Calculated properties

When Co8Ni (I4/mmm) is calculated with r²SCAN+rVV10, the net spin moment is 1.73 μB/atom.